DFT results

Pb2ZrTiO6 (R3m, No. 160), Mo(Pb) center, at the 3a Wyckoff position with 9 O nearest neighbours, average distance 2.77 Å
functional: G0W0@r2SCAN + r2SCAN relaxation energies
remark: a lower state may be missing; less sure for a partly filled d or f shell; the host's gap is unsure; not converged with the cell's size; not checked against measurements
transition level above valence band (+4/+3): 1.81 eV

lone strontium adatom on suspended monolayer 1H-MoS2 with one Mo and three of its coordinating S atoms missing, cut from the upper surface, transition state for permeation through the layer
functional: r2SCAN+rVV10
deformation energy of the sheet: 2.45 eV

clean TiN(100), surface Ti atom (bonded to 5 N, and to Cl of the adsorbate; 0.1 Å below the adsorbate-free surface's top heavy atom; one of 2 alike) beside intact adsorbed SiH2Cl2, surface concentration Γ = 0.86 nm⁻²
functional: r2SCAN ΔSCF on r2SCAN+rVV10 geometries
remark: its lab check passed, but had no case like this; at best metastable, as a reacted form is lower
core-level Ti 2p3/2 binding-energy shift (relative to the substrate's own line): -0.01 eV
initial-state part of the Ti 2p3/2 shift (relative to the substrate's own line): 0.07 eV
final-state (screening) part of the Ti 2p3/2 shift (relative to the substrate's own line): -0.08 eV

Si dangling-bond defect of the N_2O≡Si type near the interface of Si4O5N2 on Si(001), d_int = 4.1 Å (in a-Si4O5N2, from interface #1)
functional: HSE06
remark: one site in one model; this method missed its lab check
isotropic Si-29 hyperfine coupling of the atom with the most spin (charge state 0): -1045.5 MHz

polar Pca2₁ phase of HfO2 with 6.25 cat.% Al and compensating vacancies on 1.56% of O sites, the Al filling adjacent cation planes perpendicular to b in turn, fully relaxed (zero stress), Hf30Al2O63 supercell, single ferroelectric domain, Voigt axes 1 ∥ long lattice vector and 3 ∥ P counted from fluorite
functional: HSE06
remark: not checked against measurements
piezoelectric constant e33: -1.65 C/m²
piezoelectric constant e31: -2.55 C/m²
piezoelectric constant e32: -1.47 C/m²
piezoelectric constant e15: -0.41 C/m²
piezoelectric constant e24: 0.52 C/m²

SrCu4As2 (R-3m, No. 166), after r2SCAN structural relaxation
functional: LAK + Boltzmann transport with a constant mean free path
remark: not checked against measurements
transverse orbital magnetoresistance Δρ/ρ (averaged over three axes, with field times mean free path at 100 T nm): 0.94 %
transverse orbital magnetoresistance Δρ/ρ (averaged over three axes, with field times mean free path at 1000 T nm): 41 %
longitudinal orbital magnetoresistance Δρ/ρ (averaged over three axes, with field times mean free path at 100 T nm): 0.53 %
longitudinal orbital magnetoresistance Δρ/ρ (averaged over three axes, with field times mean free path at 1000 T nm): 19 %

Si3N4 with an overlayer of SiO2, Si atom (bonded to 4 N at 1.66 to 1.75 Å; 5.9 Å into the amorphous Si3N4 from the interface) in a stack
functional: r2SCAN ΔSCF on HSE06 geometries
remark: atoms' shifts narrowly missed their lab check; one small model of the interface; the frozen core made Si's shifts 12% too large in test molecules
core-level Si 2p binding-energy shift (relative to the mean line inside the amorphous Si3N4): -0.37 eV

polar orthorhombic (Pca21) HfO2 with In on 12.5% of the cation sites and Nb on 12.5% of the cation sites, stress-free, one quasi-random Hf24In4Nb4O64 cell
functional: LDA
remark: not checked against measurements
lattice constant a: 5.187 Å
lattice constant b: 4.969 Å
lattice constant c: 5.003 Å